Computed values

compound  space group  method  bulk modulus B [GPa]
BaIn2Te4  P4/nbm  PET-OMAD-S (machine-learned potential)  22
ScInN2  R-3m  PET-OMAD-S (machine-learned potential)  178